{"formula": "gaseous Mo(OMe)3", "case": "name: trimethoxomolybdenum", "xc": "G0W0@ωB97X-D3(BJ)//ωB97X-D3(BJ)", "remark": "not checked against measurements", "ionisation energy of occupied level 1, counted from the highest, degenerate levels grouped [eV]": 7.8, "ionisation energy of occupied level 2, counted from the highest, degenerate levels grouped [eV]": 8.1, "ionisation energy of occupied level 3, counted from the highest, degenerate levels grouped [eV]": 10.2, "ionisation energy of occupied level 4, counted from the highest, degenerate levels grouped [eV]": 10.4, "ionisation energy of occupied level 5, counted from the highest, degenerate levels grouped [eV]": 10.7, "ionisation energy of occupied level 6, counted from the highest, degenerate levels grouped [eV]": 11.4}